Computed values

- Y2Ru2Al (I4/mmm), (001)-oriented surface: r2SCAN work function 3.11 eV
- MoSi2-type TaNi2, (110)-oriented surface, spin-restricted: PBE work function 4.75 eV
- TaV (Cmmm), (111)-oriented surface: r2SCAN+rVV10 work function 4.77 eV
- IrPtSi3 (Pnma), (101)-oriented surface: r2SCAN work function 4.73 eV